Formula & Symmetry & Case & Theory & Result \\
\hline
MnNi$_2$TiO$_6$ & R3 & substitutional lead impurity at the nickel site (site 1 of 2), 1/8 substitution & PBEsol & ΔE$_{sub}$ 1.53 eV \\
AgGaTe2 & I-42d & Pb substituting for Ag, 1 in 8 & PBEsol & ΔE$_{sub}$ 1.18 eV \\
LaNiSi & I4$_1$md & neutral nickel interstitial, 30-site supercell & LDA & max. displacement of host atoms 0.380 Å \\
SrSnP & - & (100) film, about 9 Å thick (on the ordered crystal's own axes) & PBEsol & a 4.324 Å; lattice constant b 8.891 Å; mean nearest-neighbor separation 2.623 Å; thickness t measured between outermost atomic centres 6.435 Å \\